First-principles data

| crystal | symmetry | system | functional | remark | result |
|---|---|---|---|---|---|
| [Co(C₂H₇O₇P₂)(H₂O)₄]²⁺ in aqueous solution | - | octahedral, singlet, ligand bound by 2 phosphoryl O, protonated at alcohol O and phosphoryl O ×3; ligand, in any protonation state: 1-hydroxyethane-1,1-diphosphonate | ωB97M-V/SMD//B3LYP-D4 with no outer waters | - | orbital energy of the HOMO -10.735 eV; lowest unoccupied molecular orbital (LUMO) energy (state may be diffuse) -1.255 eV; implicit solvation energy -883.8 kJ/mol; dipole moment about the center of mass 13.55 D |
| reaction Mo(Cp)* → Mo* + (Cp)* on Mo(110) | - | - | harmonic transition-state theory on optB88-vdW//rev-vdW-DF2 | the same calculation in rev-vdW-DF2 missed its lab check on barriers; an adsorbate's ring lies on the surface, and has nearly left its metal | log₁₀ of the forward rate constant k_f (s⁻¹) at 200 °C 11.4; log₁₀ of the forward rate constant k_f (s⁻¹) at 300 °C 11.7; log₁₀ of the forward rate constant k_f (s⁻¹) at 400 °C 11.8 |
| second transition state in the aqueous cleavage of the Si-Si bond of Si(SiH3)3-SiH3 (a cluster model of silicon) by acid hydrolysis with H3O⁺ | - | 3 further explicit waters, etchant at 1 mol/L, dissociative path; at this point: Si-O forms and H transfer | ωB97M-V/SMD//B3LYP-D4 | - | Si(central)–Si(leaving) Wiberg index 0.14; IAO charge on the central Si atom 0.27 e; net atomic charge of the leaving Si from IAO population analysis 0.78 e; Si-O WBO (bond being formed) 0.15 |
| Al₂O₃ on InGaZnO₄ (both amorphous) | - | added Cl atom (bonded to 1 Ga at 2.48 Å, 1 In at 2.60 Å and 1 Zn at 2.62 Å; 1.8 Å into the amorphous InGaZnO4 from the interface) at an O vacancy with added 2 Cl (charge 0; 0.9 Å into the amorphous InGaZnO4 from the interface) in a stack | PBEsol ΔSCF on HSE06 geometries | atoms' shifts narrowly missed their lab check; one small model of the interface; includes a wider rearrangement of the stack | Cl 2p3/2 core-electron binding energy (CEBE) relative to E_v of amorphous InGaZnO₄, after one-point calibration to experiment 197.08 eV |
| diffusion of the pair of substitutional Cu and a vacancy on Ti sites along the Σ3 (112)[1-10] symmetric tilt grain boundary in rock-salt TiN | - | - | RPBE | not checked against measurements | defect segregation energy with respect to bulk TiN (negative = bound) -1.68 eV |
| gas-phase reaction MoH2Cp2 + Si(OCH3)(OSiH3)3 → MoH(OSi(OSiH3)3)Cp2 + CH4 | - | second reactant: a molecular model of a methoxy group; surface modeled: silica | ωB97X-D3(BJ) | - | first reactant's reacting Mo–H bond length 1.67 Å; Mayer bond order in reactant 1 of the Mo–H bond involved in the reaction 0.84; Mo partial charge in the first reactant (Hirshfeld scheme) 0.35 e; length of the reacting C–O bond in the second reactant 1.42 Å; Mayer's bond order for the reacting carbon-oxygen bond in the second-listed reactant 0.87; Hirshfeld charge on C in the second reactant -0.02 e |
| adsorbed AlH(CH₃) on NiAl(110) (mixed Al/Ni termination, CH₂CHCH₂ precoverage 3.2 nm⁻²) | - | 0.94 nm² cell | optB88-vdW//rev-vdW-DF2 | the same calculation in rev-vdW-DF2 missed its lab check on clean surfaces | formation energy with respect to solid Al and gas-phase CH₄ -0.68 eV; change in adsorption energy relative to the clean surface (positive = weaker binding) -0.14 eV |
| iPrOH adsorbed on GaN(0001), with NH2 on three in four of the top Ga atoms and NH3 on the rest | - | coverage 0.95 per nm², intact | r2SCAN+rVV10 | the slab has an unscreened polarization field | Bader charge on the adsorbate (net, positive for electron loss) -0.05 e; ΔE_vac on adsorption 0.06 eV |
| amorphous In-Ga mixed oxide with a molar In-to-Ga ratio of 2:1 | - | Ga atom (with a share of the trapped electrons; neighbours O at 1.84, 1.86 and 1.94 Å; nearest metal In at 2.58 Å; 1.94 Å from the defect) at an O vacancy holding one H (charge -1; as H on metal; the missing O was bonded to 2 In and 2 Ga; nearest metals In at 1.9 Å, Ga at 1.9 Å, Ga at 2.1 Å, In at 2.6 Å and Ga at 3.5 Å) | r2SCAN ΔSCF | not checked against measurements; a learned potential made the glass; metals trap two of the electrons, and in HSE06 such forms are almost never as stable as charge +1; without the cell's charged background, about 0.2 eV higher per unit of positive charge | ΔBE(Ga 2p) relative to the Ga mean in the defect-free film -0.30 eV |
| amorphous In-Zn mixed oxide with a molar In-to-Zn ratio of 1:2 | - | O atom (bonded to 2 In and 2 Zn; 2.89 Å from the defect) at an O vacancy holding one H (charge -1; as H on metal; the missing O was bonded to 2 In and 2 Zn; nearest metals Zn at 1.9 Å, In at 2.1 Å, In at 2.3 Å, Zn at 2.7 Å and Zn at 3.2 Å) | r2SCAN | not checked against measurements; a learned potential made the glass; it may ionize in a larger cell; metals trap two of the electrons, and in HSE06 such forms are almost never as stable as charge +1; without the cell's charged background, about 0.2 eV higher per unit of positive charge; with the core hole its sign may differ | initial-state O 1s binding energy relative to the average for oxygen in the defect-free film 0.22 eV; defect-induced initial-state shift in the O 1s binding energy of the same atom 0.18 eV |
| the reaction CH3CH2I* → CH3CHI* + H* on Ru(0001) precovered with 1.9 chd per nm² | - | 1.59 nm² cell, chd: 1,3-cyclohexadiene | r2SCAN+rVV10//rev-vdW-DF2 | not checked against measurements; an adsorbed state may be short-lived | ΔE of reaction with adsorbates at infinite separation 1.50 eV |
| (0001) surface of β-Si₃N₄ terminated by F (6.0 nm⁻²) and NH (6.0 nm⁻²) | - | etch step (*N)SiF3 + H2O(g) → *NH + SiF3(OH)(g) (H2O breaking the last Si-N back bond; once the site has reacted with 2 HF), 1.50 nm² cell | r2SCAN+rVV10 | one edge is a state of the slab's back | E_HOMO (slab, before reaction, vs. vacuum) -6.38 eV; vacuum-aligned LUMO level of the starting slab -1.76 eV; vacuum-referenced energy of the slab's highest occupied state after reaction and desorption of any volatile product -6.07 eV |
| hydroxyl-covered monoclinic ZrO₂(1̄11) with a bridging OH density of 4.5 × 10¹⁴ cm⁻² | - | surface O atom (bonded to H and Zr, and to Zn of the adsorbate; 0.4 Å above the adsorbate-free surface's top heavy atom) beside intact adsorbed ZnEt2, coverage 0.75 per nm² | r2SCAN+rVV10 | a bond of the surface opens | interatomic distance between bonded O and H atoms 0.96 Å; interatomic distance between bonded O and Zr atoms 2.10 Å; O–Zn bond length to the adsorbate 2.14 Å |
| HfO₂ (amorphous, OH coverage 6.7 nm⁻²) | - | reaction O-H* + InMe3 → O-InMe2* + CH4 (first ligand exchange), 1.19 nm² cell | r2SCAN+rVV10 | this method missed its lab check on barriers; one patch of a glass that a learned potential made | E_a (from the adsorbed state) 0.45 eV; saddle-point energy relative to the reactant asymptote -0.72 eV; activation barrier for the reverse reaction, starting from the adsorbed products 1.56 eV |
| gas-phase dissociation BMe2(OPh)⁺ → BMe2⁺ + OPh | - | - | ωB97M-V//ωB97X-D3(BJ) | not checked against measurements | dissociation energy D_0 2.69 eV |
| amorphous SiO₂ with a monoclinic HfO₂(001) overlayer | - | Hf atom (bonded to 6 O at 1.91 to 2.20 Å; 6.0 Å from the defect's centre; 1.7 Å into the monoclinic HfO2 from the interface) at interstitial H (charge -1; 4.2 Å into the monoclinic HfO2 from the interface) in a stack | PBEsol ΔSCF on HSE06 geometries | atoms' shifts narrowly missed their lab check; one small model of the interface; the frozen core made Hf's shifts 21% too large in test molecules | Hf 4f core-level shift relative to the mean binding energy inside the defect-free monoclinic HfO₂ -0.43 eV; Hf 4f binding-energy shift excluding final-state screening, referenced to the average inside monoclinic HfO₂ without the defect -0.61 eV; total minus initial-state Hf 4f binding-energy shift, both referenced to the average inside monoclinic HfO₂ without the defect 0.18 eV |
| alpha-Al2O3 | R-3c | Na on Al's site, charge +1, spin 3/2, about C3 symmetry, nucleus: O with 4 Al at 1.84 to 2.04 Å, 2.77 Å from the atom with the most spin, mean of 3 alike | DD-PBE0 on HSE06 geometries | the ground state is unsure | ¹⁷O isotropic hyperfine coupling constant -1.15 MHz; anisotropic ¹⁷O hyperfine coupling constant b (A∥ = a + 2b) -1.09 MHz; ¹⁷O NQCC 1.62 MHz; local spin population from Voronoi analysis 0.018 electrons |
| hexagonal La₂O₃ | - | Ni_La defect, net spin 2 μB at charge -1 and 1 μB at charge -2, in a metastable form at charge -2 | HSE06 | it has rearranged away from the named sites; one vibration describes it poorly; the host also self-traps holes; such values missed their lab check | luminescence band width at 0 K for capture of a hole by the defect with charge -2 0.39 eV |
| Al₂O₃ on InGa₃Zn₂O₈ (both amorphous) | - | interstitial O (charge 0; 2.9 Å into the amorphous Al2O3 from the interface; nearest its centre are O at 0.0 Å, O at 1.5 Å and Al at 2.1 Å) in a stack | PBEsol on HSE06 geometries | atoms' shifts narrowly missed their lab check; one small model of the interface; includes a wider rearrangement of the stack | defect-induced initial-state O 1s core-level shift for one atom 3.4 Å from the defect center 0.03 eV; defect-induced O 1s core-level binding energy shift (initial-state approximation, single atom at 3.7 Å from the defect centre, lower-valued of 2 groups there) -0.23 eV; defect-induced initial-state O 1s binding-energy shift for one atom 3.7 Å from the defect center (higher-valued of 2 site types at that distance) 0.03 eV |
| reaction CH₃CH₂OH* → CH₂CH₂OH* + H* on Rh(111) precovered with 1.3 hfac per nm² | - | 1.57 nm² cell, hfac: hexafluoroacetylacetonate | rev-vdW-DF2 | this method missed its lab check on clean surfaces' barriers; any barrier to entering the layer is left out | apparent activation energy relative to the gas-phase reactant -0.55 eV |
| TaP | #109 | freestanding 1.14-nm-thick (001)-oriented thin film, 8 atomic layers, unlike faces with the top one Ta-terminated, with 9 F atoms/nm² adsorbed in an ordered layer on the top face, 300 K, current along the less conductive in-plane <100> axis | PBEsol + non-self-consistent spin-orbit coupling on rescaled r2SCAN geometries | not checked against measurements | G_ball/W 3.60 G₀/nm; conductance per unit cross-section in the ballistic limit 0.246 ×10¹⁵ S/m²; ballistic conductance per area normalized to the bulk value 6.89; fraction of bulk conductivity at the same constant scattering time 5.54 |
| Cu(P(CH3)3)Cp adsorbed on Cu(111) | - | - | rev-vdW-DF2 | this method missed its lab check | formation energy (against Cu(P(CH3)3)Cp(g)) -1.71 eV |
| WC | P-6m2 | Bi migration by the vacancy mechanism, on C's site, paired with a vacancy of C | PBEsol on r2SCAN geometries | the same calculation in r2SCAN missed its lab check | activation energy of diffusion at a fixed vacancy concentration 3.80 eV |
| amorphous SiOC (9 at.% C, no H, modeled as Si₄₂C₁₀O₆₄) | - | reaction Si-C + HCl → Si-Cl + H-C of one molecule with one Si-C bond, at the bond with the lowest transition state found | rev-vdW-DF2 on r2SCAN+rVV10 geometries | barely checked against measurements; the glass is a bond-switching model; probably about 0.2 eV too low, to judge by coupled cluster on molecules | E_a (from the molecule's lowest state next to the bond) 1.46 eV |
| o-Hf₀.₅Zr₀.₅O₂ layer with a TiN(111) electrode on each side | - | Ti atom (bonded to 2 O at 1.97 to 2.21 Å, 3 N at 1.99 to 2.10 Å and 1 F at 2.22 Å; bonded to the added F; in the electrode's outer plane that the polarization points towards) at interstitial F (1.1 Å outside the electrode's outer plane that the polarization points towards) in a stack | r2SCAN ΔSCF | atoms' shifts narrowly missed their lab check; one small model of the interface; the stack's own moments are left out | XPS binding-energy shift of Ti 2p from the same atom's defect-free value 0.08 eV |
| layered hexagonal (held flat) Al0.75Sc0.25N with C on 4.17% of the anion sites and O on 4.17% of the anion sites | - | stress-free, one quasi-random Al36Sc12C2N44O2 cell | HSE06 on r2SCAN+rVV10 geometries | not checked against measurements | ΔE_VBM with respect to the wurtzite phase (aligned at anion sites) 0.76 eV; conduction band edge position relative to the wurtzite conduction band edge, aligned at the anions -0.21 eV |
| reaction Zr(N(CH3)2)3Cp(g) + 39/8 [Al(CH3)2Cl]2(g) → ZrAl3(s) + 7/2 Al(CH3)2Cp(g) + 13/4 AlCl3(g) + 3 CH3NCH2(g) + 14 H2(g) | - | - | optB88-vdW//rev-vdW-DF2 | this method missed its lab check, putting depositions too far uphill | electronic energy change of the reaction, ΔE 18.82 eV; ΔG at 200 °C with each gas at 1 bar 5.86 eV; ΔG at 300 °C with each gas at 1 bar 3.73 eV; ΔG at 400 °C with each gas at 1 bar 1.59 eV |
| SiC | #216 | Mg_Si at the Si core of the 30° Shockley partial dislocation, Burgers vector 1/6⟨112⟩, line along ⟨110⟩, glide plane (111), core structure: glide set, with its core atoms paired along the line, one defect per 12.3 Å of line | HSE06 on r2SCAN geometries | not checked against measurements | equilibrium charge state q at the dislocation core for E_F = E_VBM + E_g/2 0.00 e; thermodynamically stable defect charge state in bulk, midgap Fermi level -1 e; (0/-2) transition level above the bulk valence band maximum for the defect at the dislocation core 2.04 eV; ε(+1/0) − E_VBM in the bulk 0.48 eV; ε(0/-1) − E_VBM in the bulk 0.80 eV; ε(-1/-2) − E_VBM in the bulk 1.29 eV |
| rutile-structured SnO₂(110) after surface fluorination to 9.3 F/nm² | - | reaction Sn* + 4 F* + 2 Si(CH3)3(OCH3)(g) → Sn vacancy + SnF2(OCH3)2(g) + 2 SiF(CH3)3(g) at a top Sn atom (originally bonded to 5 O and 1 F), 1.29 nm² cell | ωB97M-V//r2SCAN+rVV10 | r2SCAN+rVV10 missed its lab check on which materials etch; sensitive to the slab's thickness | overall reaction energy, normalised to the number of atoms removed 5.42 eV |
| nitrided SiO₂ on Si₀.₇₅Ge₀.₂₅(110) pseudomorphic to Si | - | N dangling bond (backed by two Si) (charge 0; spin moment 1 μB; 0.2 Å into the Si0.75Ge0.25 from the interface; nearest its centre are N at 0.0 Å, Si at 1.7 Å and Si at 1.7 Å) in a stack | PBEsol on HSE06 geometries | atoms' shifts narrowly missed their lab check; one small model of the interface; the defect has rebonded away from its first site | defect-induced initial-state N 1s core-level shift for one atom 0.0 Å from the defect center 0.62 eV; defect-induced Si 2p core-level binding energy shift (initial-state approximation, single atom at 1.7 Å from the defect centre, lower-valued of 2 groups there) 0.21 eV; defect-induced initial-state Si 2p binding-energy shift for one atom 1.7 Å from the defect center (higher-valued of 2 site types at that distance) 0.34 eV; defect-induced initial-state Si 2p core-level shift for one atom 1.8 Å from the defect center 0.52 eV; defect-induced initial-state N 1s core-level shift for one atom 2.7 Å from the defect center -0.04 eV; defect-induced O 1s core-level binding energy shift (initial-state approximation, mean of 2 atoms at 2.8 Å from the defect centre, lower-valued of 2 groups there) 0.11 eV |
| amorphous In-Ga mixed oxide with a molar In-to-Ga ratio of 3:1 | - | O atom (bonded to 3 In; to 3 In and 1 Ga without the defect; 3.95 Å from the defect) at an O vacancy (charge +2; the missing O was bonded to 3 In and 1 Ga; nearest metals In at 2.1 Å, In at 2.2 Å, In at 2.6 Å, Ga at 2.6 Å and In at 3.6 Å) | r2SCAN | not checked against measurements; a learned potential made the glass; without the cell's charged background, about 0.2 eV higher per unit of positive charge; with the core hole its sign may differ | initial-state O 1s binding energy relative to the average for oxygen in the defect-free film -0.35 eV; defect-induced initial-state shift in the O 1s binding energy of the same atom -0.46 eV |
| Nb substituting for Al at the Σ5 (310)[001] symmetric tilt grain boundary in RhAl with the CsCl structure | - | one solute atom per 0.84 nm² | PBEsol | not checked against measurements | Rice-Wang strengthening energy per solute atom (positive = strengthening, negative = embrittling), solute in its most stable site on either fracture surface 0.04 eV |